Simulation summary

Q: What does GGA-PBEsol give for polar orthorhombic (Pca21) ZrO2 with Al on 6.25% of the cation sites, compensating vacancies on 1.56% of the O sites and uncompensated vacancies on 3.12% of the O sites (stress-free, one quasi-random Zr30Al2O61 cell, single domain, axis 1 the long one and 3 along the polarization as counted from fluorite) (remark: not checked against measurements)?
A: The elastic constant C44 is 69 GPa, the elastic constant C55 is 60 GPa and the elastic constant C66 is 97 GPa.